DFT results

According to PBEsol (partly with r²SCAN force constants) + T-matrix and Boltzmann transport, Be_Si in 3C-silicon carbide [F4̄3m, No. 216] (q = -1, S = 1/2, n_def = 1 × 10²⁰ cm⁻³, no scattering by free electrons or holes) (remark: the same calculation in r2SCAN missed its lab check on dopants that give free carriers; leaves out scattering by the defect's spin or reorientation; may not be converged in the phonon mesh; from a small supercell, whose images affect the defect strongly; sensitive to a small gap between the defect's levels) has a lattice thermal conductivity at 300 K with defect scattering from the mass difference only of 396 W/(m K).